Computed values

| Formula | System | Method | Remark | Frozen-fragment dissociation energy for loss of neutral SiCl [eV] |
|---|---|---|---|---|
| p(2×2)-reconstructed Si(100) slab (initially adsorbate-free, tilted dimers) with Cl added at a surface density of 3.4 nm⁻² | recoil ejection of SiCl from the surface, kick along the outward normal to the group SiCl as a whole, which has 3 Si-Si bonds to the surface and whose Si lies 1.94 Å below the highest atom, 1.18 nm² cell at 0 K | HSE06 on r2SCAN geometries | the same calculation in r2SCAN missed its lab check on differences between elements' cohesive energies | 6.13 |